Simulation summary

Task: estimate the r²SCAN result for CoRuP [F-43m].
Answer: interband ε_2 at 3 eV 11 and interband ε_2 at 5 eV 9.3

Task: estimate the r2SCAN+U result for trigonal BaCrO8P2 [P-3, no. 147].
Answer: m_h* (ab plane) 3.8 m₀ and effective hole mass along the crystallographic c axis 20 m₀

Task: estimate the r²SCAN result for Sc6Mg5Ge [Cmmm].
Answer: volume 22.1 Å³ per atom

Q: What does r2SCAN+U+rVV10 shifted to the HSE06 gap give for MoOBr3 [P21/c]?
A: The refractive index nearly perpendicular to (100) at a wavelength of 589 nm is 2.69, the n(589 nm) at 4° from c is 3.14 and the index of refraction for b-polarized light (589 nm) is 3.21.

Q: What does r2SCAN+U give for triclinic MnO6TaZn2 [P1, no. 1]?
A: The hole effective mass m_h* at 9° from the b* axis is 0.87 m₀, the hole mass m_h at 13 degrees from [10−1] is 3.5 m₀ and the hole mass m_h at 7 degrees from [101] is 5.2 m₀.

Task: estimate the r²SCAN result for monoclinic F7IrY [P2_1/c, no. 14].
Answer: computed E_gap 0.64 eV

Q: What does r²SCAN give for monoclinic IrLa2Si [P2_1/m, no. 11]?
A: The resistivity–mean free path product along the worst axis is 34.3 ×10⁻¹⁶ Ω m².

Q: What does r²SCAN give for HfAu2Zn [Fm-3m] (remark: metallic, and in good metals electrons carry most of the heat)?
A: The B/G is 7.20, the longitudinal wave velocity is 3.47 km/s, the shear wave velocity is 1.19 km/s, the average acoustic velocity is 1.35 km/s, the Debye temperature is 155 K and the minimum phonon thermal conductivity is 0.48 W/mK.

Q: What does r²SCAN give for tetragonal LaMg9Rh2 [I4_1/amd, no. 141]?
A: The average interband ε₂ between 800 and 2500 nm is 48.

Task: estimate the r2SCAN+rVV10 shifted to the HSE06 gap result for triclinic C26H36Cd2N2Se6 [P-1, no. 2].
Answer: RI at 589 nm (vibration direction 51° from b) 1.81, real part of the refractive index at 589 nm with the electric field 25° off the a axis 2.01 and n(589 nm) at 15° from c 2.08

Task: estimate the r²SCAN result for tetragonal GaMn3Pt4 [I4/mmm, no. 139].
Answer: mean Mn Bader volume 10.1 Å³, mean Pt Bader volume 19.1 Å³ and mean Ga Bader volume 11.0 Å³

Q: What does r2SCAN+rVV10 give for monoclinic CaC8O4F4·4H2O [P2_1/m, no. 11]?
A: The rigidity modulus is 13.2 GPa, the elastic modulus (E) is 35.1 GPa, the negative ratio of transverse to axial strain is 0.33, the ρ is 2.18 g/cm3, the B is 29.9 GPa and the universal elastic anisotropy (A_U) is 3.0.

Task: estimate the r²SCAN result for EuAuSn [Imm2].
Answer: largest local spin moment inside an integration sphere 6.85 Bohr magnetons

Q: What does r2SCAN+rVV10 give for monoclinic AgBS2 [C2/c, no. 15]?
A: The B/G is 1.91, the longitudinal wave velocity is 3.86 km/s, the shear wave velocity is 2.14 km/s, the average acoustic velocity is 2.39 km/s, the Debye temperature is 269 K and the minimum phonon thermal conductivity is 0.65 W/mK.

Q: What does r²SCAN give for tetragonal ordered CaMg0.5Zn1.5In2 [P-4m2, no. 115]?
A: The orbital-resolved DOS at E_F for Ca 3d (eV⁻¹ per Ca atom) is 0.36, the orbital-resolved DOS at E_F for Zn 3d (eV⁻¹ per Zn atom) is 0.010, the orbital-resolved DOS at E_F for In 5s (eV⁻¹ per In atom) is 0.044 and the orbital-resolved DOS at E_F for In 5p (eV⁻¹ per In atom) is 0.59.

Task: estimate the r2SCAN+rVV10 result for orthorhombic InNiScTe3 [Cmcm, no. 63].
Answer: nickel 3d occupation number per atom 8.9, DOS-weighted average of E − E_F over occupied Ni 3d states -1.68 eV, scandium 3d occupation number per atom 1.9, DOS-weighted average of E − E_F over occupied Sc 3d states -2.25 eV, indium 5s occupation number per atom 1.7 and DOS-weighted average of E − E_F over occupied In 5s states -3.93 eV

Q: What does r²SCAN give for tetragonal OPaS [P4/nmm, no. 129]?
A: The formation enthalpy is -2.96 eV atom⁻¹.

Task: estimate the r²SCAN result for orthorhombic NiPtRuV [Pmmm, no. 47].
Answer: local magnetic moment on V -0.94 Bohr magnetons, local magnetic moment on Ni 0.70 Bohr magnetons, local magnetic moment on Ru 0.85 Bohr magnetons and local magnetic moment on Pt 0.19 Bohr magnetons

Q: What does r²SCAN give for monoclinic Ga3In2Mg [C2/c, no. 15]?
A: The spectral width of the hyperbolic regime is 0.00 eV and the average interband ε₂ between 800 and 2500 nm is 90.

Q: What does r2SCAN+rVV10 give for tetragonal AgBa2Bi4Rh3 [P-4m2, no. 115]?
A: The closest Rh–Bi contact distance is 2.70 angstrom, the closest Ag–Bi contact distance is 2.82 angstrom and the closest Ba–Rh contact distance is 3.60 angstrom.

Q: What does r²SCAN give for tetragonal GeMgMn [P4/nmm, no. 129]?
A: The net magnetization is 0.00 μ_B/atom.

Task: estimate the r²SCAN result for rhombohedral B3Ba3GaO9 [R-3, no. 148].
Answer: hull distance 0.0 meV/atom, E_coh 6.17 eV atom⁻¹ and ρ 5.20 g/cm3

Task: estimate the r²SCAN result for rhombohedral ordered Ba0.75Sr0.25Mg2 [R3m, no. 160].
Answer: mean Bader charge on barium atoms 0.92 e, mean Bader charge on strontium atoms 1.20 e and mean Bader charge on magnesium atoms -0.50 e

Task: estimate the r²SCAN result for Y2TiTaSi2 [P-4m2].
Answer: electric field gradient V_zz at Y -3.77 ×10²¹ V/m², asymmetry parameter η of the Y EFG tensor 0.02, electric field gradient V_zz at Ti 1.98 ×10²¹ V/m², asymmetry parameter η of the Ti EFG tensor 0.00, absolute value of the nuclear quadrupole coupling constant of titanium 11.8 MHz and maximum titanium nuclear quadrupole resonance (NQR) frequency 2.53 MHz

Q: What does r2SCAN+rVV10 shifted to the HSE06 gap give for triclinic C16H15Br3S2 [P-1, no. 2]?
A: The long-wavelength refractive index is 1.89, the high-frequency dielectric constant is 3.59, the refractive index n (λ = 589 nm) is 1.98, the birefringence in the long-wavelength limit is 0.495, the birefringence (λ = 589 nm) is 0.625 and the Abbe's number is 12.

Task: estimate the r2SCAN+rVV10 result for monoclinic Sb3Se2TeY6 [C2/m, no. 12].
Answer: density of states at the Fermi level 0.36 per eV per atom

Q: What does r2SCAN+rVV10 give for monoclinic Cu2Na2Te4U [C2/m, no. 12]?
A: The mean Na Bader volume is 10.5 Å³, the mean Cu Bader volume is 15.5 Å³, the mean U Bader volume is 22.1 Å³ and the mean Te Bader volume is 42.0 Å³.

Q: What does r²SCAN give for Sc2MnFeGe2C [Cm]?
A: The mean Bader charge on scandium atoms is 1.63 e, the mean Bader charge on manganese atoms is 0.41 e, the mean Bader charge on iron atoms is 0.14 e, the mean Bader charge on germanium atoms is -1.03 e and the mean Bader charge on carbon atoms is -1.75 e.

Task: estimate the r²SCAN result for Be2TeSe [P-4m2].
Answer: B/G 1.40, longitudinal wave velocity 5.31 km/s, shear wave velocity 3.22 km/s, average acoustic velocity 3.55 km/s, Debye temperature 391 K and minimum phonon thermal conductivity 0.89 W/mK

Task: estimate the r²SCAN result for TiMnCoPt [Pmmm].
Answer: elastic stiffness C11 253 GPa, elastic stiffness C12 159 GPa, elastic stiffness C13 161 GPa, elastic stiffness C22 223 GPa, elastic stiffness C23 79.5 GPa and elastic stiffness C33 250 GPa

Q: What does r²SCAN give for ZnIn2Ga [R3m]?
A: The interband ε_2 at 3 eV is 7.8 and the interband ε_2 at 5 eV is 1.7.

Q: What does r²SCAN give for hexagonal AsCr4GeN2 [P-6m2, no. 187]?
A: The resistivity–mean free path product along the worst axis is 288 ×10⁻¹⁶ Ω m².